{"compound": "bare C54-TiSi2(001)", "system": "Ti atom (bonded to 4 I, and to 2 Si and 2 Ti of the surface) of intact adsorbed TiI4, coverage 0.64 per nm²", "method": "PBEsol ΔSCF on r2SCAN+rVV10 geometries", "remark": "not checked against measurements; the thin slab distorts; the surface is metastable, as it has a lower form; partly dissociated, with a bond stretched by over 18%; less sure for a transition metal in a compound", "core-level Ti 2p3/2 binding-energy shift (relative to Ti bonded to 4 I in gaseous titanium tetraiodide, after adding the adsorbate-free surface's work function) [eV]": -4.71}
{"compound": "clean (100) surface of TiN", "system": "surface Ti atom (bonded to 5 N, and to F of the adsorbate; 0.1 Å below the adsorbate-free surface's top heavy atom; one of 4 alike) beside intact adsorbed TaF5, surface coverage 0.86 nm⁻²", "method": "RPBE ΔSCF on r2SCAN+rVV10 geometries", "remark": "its lab check passed, but had no case like this", "core-level Ti 2p3/2 binding-energy shift (relative to the substrate's own line) [eV]": 0.09}
{"compound": "fluorinated anatase TiO2(101), with 5.2 terminal F and 5.2 bridging F per nm²", "system": "surface Ti atom (bonded to 2 F and 4 O, and to O of the adsorbate; 1.5 Å below the adsorbate-free surface's top heavy atom) beside intact adsorbed EtOH, coverage 0.86 per nm²", "method": "PBEsol ΔSCF on r2SCAN+rVV10 geometries", "remark": "its lab check passed, but had no case like this; less sure, as electrons probably drifted into a level that the hole pulls down; less sure for a transition metal in a compound", "core-level Ti 2p3/2 binding-energy shift (relative to the substrate's own line) [eV]": 0.66}
{"compound": "Cl-terminated Si(100)-(2×1) (one Cl per dimer atom)", "system": "Ti atom (in I3Ti; bonded to 3 I, and to Cl of the surface) of reacted TiI4 (split into ClI3Ti (with Cl from the slab, with no bond to the surface) and I (on Si)), surface coverage 0.85 nm⁻²", "method": "r2SCAN ΔSCF on r2SCAN+rVV10 geometries", "remark": "not checked against measurements; other products may be lower; less sure, as electrons probably drifted into a level that the hole pulls down; less sure for a transition metal in a compound", "core-level Ti 2p3/2 binding-energy shift (relative to Ti bonded to 4 I in gaseous titanium tetraiodide) [eV]": -0.65, "final-state (screening) part of the Ti 2p3/2 shift (relative to Ti bonded to 4 I in gaseous titanium tetraiodide) [eV]": -0.94}
{"compound": "clean (110) surface of tungsten", "system": "Ti atom (in I3Ti; bonded to 3 I, and to 4 W of the surface) of reacted TiI4 (split into I3Ti (on W) and I (on W)), surface coverage 0.88 nm⁻²", "method": "RPBE ΔSCF on r2SCAN+rVV10 geometries", "remark": "not checked against measurements; other products may be lower; less sure for a transition metal in a compound", "core-level Ti 2p3/2 binding-energy shift (relative to Ti bonded to 4 I in gaseous titanium tetraiodide, after adding the adsorbate-free surface's work function) [eV]": -4.03}
{"compound": "Ru(0001), with a quarter layer of O in hcp hollows (2×2)", "system": "Ti atom (bonded to 4 Br, and to O and 2 Ru of the surface) of intact adsorbed TiBr4, coverage 0.99 per nm²", "method": "RPBE ΔSCF on r2SCAN+rVV10 geometries", "remark": "not checked against measurements; partly dissociated, with a bond stretched by over 18%; at best metastable, as a reacted form is lower; a bond of the surface opens; less sure for a transition metal in a compound", "core-level Ti 2p3/2 binding-energy shift (relative to Ti bonded to 4 Br in gaseous TiBr4, after adding the adsorbate-free surface's work function) [eV]": -3.52}
{"compound": "bare α-Al2O3(0001)", "system": "Ti atom (bonded to 4 Br, and to 3 O of the surface) of intact adsorbed TiBr4, coverage 0.73 per nm²", "method": "HSE06 ΔSCF on r2SCAN+rVV10 geometries", "remark": "not checked against measurements; partly dissociated, with a bond stretched by over 18%; less sure, as electrons probably drifted into a level that the hole pulls down; less sure for a transition metal in a compound", "core-level Ti 2p3/2 binding-energy shift (relative to Ti bonded to 4 Br in gaseous TiBr4) [eV]": -0.80}